rev-vdW-DF2 run on SiH2CH3 on Si-terminated TaSi2(10-12) with 17.7 Ta atoms per nm² preadsorbed, 1.53 nm² surface supercell (remark: an adsorbed state may be short-lived; the layer has a lower arrangement that the search missed) finished: shortest Si–Ta bond length between adsorbate and surface = 2.60 Å, shortest H–Ta bond length between adsorbate and surface = 1.98 Å, adsorbate C–H bond length = 1.10 Å, adsorbate C–Si bond length = 1.89 Å, largest Si-H bond length inside the adsorbate = 1.86 Å